Calculated properties

When W-doped Σ11 (113)[1$\bar{1}$0] symmetric tilt grain boundary in fcc Cu (one solute atom per 0.85 nm²) is calculated with GGA-PBEsol (remark: the same calculation in r2SCAN missed its lab check), the minimum segregation energy over all sites, relative to a substitutional site in bulk Cu (negative if bound) is -0.21 eV.